Calculated properties

[vdW-DF3-opt2] CaAg₂Te₂ [P-3m1, No. 164]: modulus of rigidity (Hill average) = 14.94 GPa, VRH Young's modulus = 40.58 GPa, c11 = 71.19 GPa, c12 = 38.82 GPa, c13 = 34.64 GPa
[DFT (PBEsol)] Ba₂AlTaO₆ [Fm-3m, No. 225]: modulus of rigidity (Hill average) = 104.6 GPa, VRH Young's modulus = 261.8 GPa, c11 = 274.9 GPa, c12 = 126.0 GPa, c44 = 131.3 GPa